Simulation summary

According to rev-vdW-DF2, Al(C2H5)3 adsorbed on Al/Rh-terminated RhAl(110) precovered with 5.9 Cl per nm² (1.01 nm² cell) (remark: the layer rearranges into a higher form than its reference, and a lower one may exist; it may split as it lands) has a d_min(C–Rh), adsorbate C to surface Rh of 2.25 angstrom, a longest intra-adsorbate Al-C bond length of 2.42 angstrom and a longest C-C bond length in the adsorbate of 1.54 angstrom.

At the rev-vdW-DF2 level, CHC on Rh(111) with 6.0 preadsorbed N atoms per nm² (slab cell with a surface area of 1.01 nm²) (remark: the layer has a lower arrangement that the search missed) shows a d_min(C–Rh), adsorbate C to surface Rh of 1.92 angstrom, a C–C bond length in the adsorbate of 1.33 angstrom and an adsorbate C–H bond length of 1.09 angstrom.